First-principles data

1. TiSiS (P4/nmm): HSE06 hybrid DFT computed electronic band gap 0.0 eV
2. Cr2O8PaRb (C2/m, no. 12): r2SCAN meta-GGA spontaneous magnetization 0.10 T